Simulation summary

DFT (LDA) run on Y4P2Se2S in P-42m (remark: doubtful: it includes the strain energy of another functional's geometry) finished: E_mix (ref. Y4P2Se3 and Y4P2S3, both P-43m) = -2.766 meV atom⁻¹